Computed values

Calculations on Sc2TaCo2 (Cmmm, #65) with BEEF-vdW yield a DOS within ~0.2 eV of EF of 1.174 states/eV per atom.